{"formula": "Ca₂Zn₄GeSi₃", "sg": "#115", "case": "neutral V_Zn (site 1 of 3), 30-site supercell, all Δμ = 0 relative to the elemental phases", "xc": "DFT-r2SCAN", "defect formation energy [eV]": 1.2}
{"formula": "Ca₂CdSb₂", "sg": "#62", "case": "(110) surface plane, 7.7-Å-thick slab", "xc": "DFT-HSE06", "theoretical smallest direct gap [eV]": 0.966}
{"formula": "B1 CaO", "case": "H_O, on 1 of 27 sublattice sites", "xc": "DFT-HSE06", "theoretical largest energy gap near the Fermi level [eV]": 5.314, "theoretical energy of the lowest unoccupied state relative to the highest occupied state [eV]": 0.000, "expt.": "undoped CaO (Fm-3m): band gap 7.0 eV"}
{"formula": "NbCoSi", "sg": "#129", "case": "(001) surface plane, 18.5-Å-thick slab", "xc": "TM", "surface energy [J m-2]": 2.9}
{"formula": "SrCaZnAs₂", "sg": "#36", "xc": "PET-MAD-S 1.6 (machine-learned potential)", "remark": "without LO-TO splitting", "highest optical phonon frequency at Γ [cm^-1]": 264}
{"formula": "K₂SrCd₂O₄", "sg": "#12", "case": "neutral Oᵢ, 27-atom simulation cell", "xc": "DFT-r2SCAN", "theoretical largest energy gap near the Fermi level [eV]": 1.490, "theoretical energy of the lowest unoccupied state relative to the highest occupied state [eV]": 1.490}
{"formula": "V₁₂Al₃Ge", "sg": "#47", "case": "neutral vanadium-on-Al antisite (site 2 of 2), 32-atom simulation cell", "xc": "DFT-HSE06", "mean density of states in a window of roughly ±0.4 eV centred on EF [states/eV per atom]": 0.889}
{"formula": "Ga₆As₅Sb", "sg": "#6", "case": "neutral V_Ga (site 6 of 6), 48-site supercell, all Δμ = 0 relative to the elemental phases", "xc": "DFT (LDA)", "remark": "doubtful: it includes the strain energy of another functional's geometry", "defect formation energy [eV]": 2.7}
{"formula": "WSSe", "sg": "#51", "case": "neutral V_Se, 24-site supercell, all Δμ = 0 relative to the elemental phases", "xc": "r²SCAN+rVV10", "remark": "doubtful: it includes the strain energy of another functional's geometry", "defect formation energy [eV]": 3.2}
{"formula": "NbFePd₁₄", "sg": "#123", "case": "neutral Fe_Pd (site 4 of 5), 32-atom simulation cell", "xc": "r²SCAN+rVV10", "mean density of states in a window of roughly ±0.4 eV centred on EF [states/eV per atom]": 0.815, "degree of spin polarisation around EF [%]": -14.93, "total magnetic moment per cell [μB]": 12.58, "largest single-site spin moment (m_max) [μB]": 3.561}
{"formula": "TaMoSi", "sg": "Ima2", "case": "(010) surface, 6.0 Å film", "xc": "r²SCAN+SOC", "theoretical E_gap [eV]": 0.0}
{"formula": "breyite (CaSiO3)", "sg": "P-1", "case": "Bi substituting for Ca (site 1 of 3), 1 in 6", "xc": "DFT-PBEsol", "remark": "doubtful: the cell isn't fully relaxed", "total magnetic moment per cell [μB]": 1, "largest single-site spin moment (m_max) [μB]": 0.238}
{"formula": "LuScO₂", "sg": "#166", "xc": "DFT-PBEsol", "elastic constant C44 [GPa]": 51.37, "Voigt-Reuss-Hill Poisson ratio ν_VRH": 0.303}
{"formula": "LaPtPdGa2", "sg": "P4/nmm", "case": "(100) surface, 4.3 Å film", "xc": "mBEEF", "remark": "doubtful: it includes the strain energy of another functional's geometry", "surface energy [J m-2]": 1.1}
{"formula": "Sc₈BiSb₃S₄", "sg": "#42", "xc": "PET-OMAD-S (machine-learned potential)", "transverse acoustic velocity vT in polycrystalline form [km s⁻¹]": 2.938, "Debye temperature (elastic) [K]": 350.6}
{"formula": "BaAuNiSn₂", "sg": "#129", "case": "(100) surface plane, 9.4-Å-thick slab", "xc": "DFT-HSE06", "work function φ [eV]": 3.7}
{"formula": "ThPtIn", "sg": "#189", "xc": "DFT-PBEsol", "elastic constant C33 [GPa]": 189.3, "elastic constant C44 [GPa]": 62.30, "Voigt-Reuss-Hill Poisson ratio ν_VRH": 0.325, "polycrystalline P-wave velocity [km s⁻¹]": 3.852, "transverse acoustic velocity vT in polycrystalline form [km s⁻¹]": 1.962, "Debye temperature (elastic) [K]": 231.4}
{"formula": "SnTaO₃", "sg": "#5", "case": "(100) surface plane, 5.2-Å-thick slab", "xc": "HSE12", "theoretical E_gap [eV]": 1.9}
{"formula": "In6GaP7", "sg": "Imm2", "xc": "rVV10", "theoretical largest energy gap near the Fermi level [eV]": 0.492, "theoretical energy of the lowest unoccupied state relative to the highest occupied state [eV]": 0.492}
{"formula": "FePt₅", "sg": "#189", "case": "(101̄0) surface plane, 8.2-Å-thick slab", "xc": "DFT-r2SCAN", "work function φ [eV]": 5.2}
{"formula": "TiTaMoAl", "sg": "#99", "case": "(110) surface plane, 9.2-Å-thick slab", "xc": "DFT-r2SCAN", "mean nearest-neighbour (NN) spacing [Å]": 2.677, "slab thickness d between the centres of the outermost atoms [Å]": 7.501, "smallest interatomic separation [Å]": 2.621}
{"formula": "Sc₅Fe₂Cu", "sg": "#69", "case": "Ag_Cu, on 1 of 4 sublattice sites", "xc": "DFT-r2SCAN", "substitution energy [eV]": -0.2}
{"formula": "NiPtBi2", "sg": "P-3m1", "case": "(10-10) surface, 11.1 Å film", "xc": "DFT-r2SCAN", "mean density of states in a window of roughly ±0.2 eV centred on EF [states/eV per atom]": 0.545}
{"formula": "HgIn₄P₄S", "sg": "#160", "case": "Sb_S, on 1 of 4 sublattice sites", "xc": "DFT-PBEsol", "remark": "doubtful: the moment doesn't fit the electron count, so bands are partly filled on this k-mesh", "total magnetic moment per cell [μB]": 0.556, "largest single-site spin moment (m_max) [μB]": 0.129}
{"formula": "Ca2LaCu4Ga2", "sg": "C2/m", "case": "(110) surface, 7.8 Å film", "xc": "DFT-r2SCAN", "work function φ [eV]": 3.2}
{"formula": "RbScTe₂", "sg": "#160", "xc": "DFT-HSE06", "theoretical largest energy gap near the Fermi level [eV]": 1.727, "theoretical energy of the lowest unoccupied state relative to the highest occupied state [eV]": 1.727}
{"formula": "Y₂Cu₂O₅", "sg": "#12", "case": "(010) surface plane, 3.9-Å-thick slab", "xc": "HISS", "theoretical smallest direct gap [eV]": 0.571}
{"formula": "delafossite ScCuO₂", "sg": "#166", "case": "Pt_Cu, on 1 of 7 sublattice sites", "xc": "DFT-HSE06", "remark": "doubtful: it includes the strain energy of another functional's geometry", "substitution energy [eV]": 1.8}
{"formula": "MgZnIn", "case": "film, in (112̄0) orientation,, thickness t ≈ 9 Å", "xc": "DFT-r2SCAN", "work function φ [eV]": 4.2}
{"formula": "CoAu₂Cu₃Sn₆", "sg": "#156", "xc": "DFT (LDA)", "mean density of states in a window of roughly ±0.4 eV centred on EF [states/eV per atom]": 0.451}
{"formula": "LaYCd₆", "sg": "#123", "xc": "DFT-PBEsol", "atomic volume [Å³/atom]": 23}
{"formula": "Ca₃TeC₃", "sg": "#187", "xc": "DFT-r2SCAN", "onset energy of strong light absorption (abs. coeff. 10/μm) [eV]": 2.229, "power reflection coefficient at 589 nm [%]": 28.15, "real refractive index (589 nm)": 3.257, "real refractive index (193 nm)": 1.842, "optical constant k at λ = 193 nm": 1.731}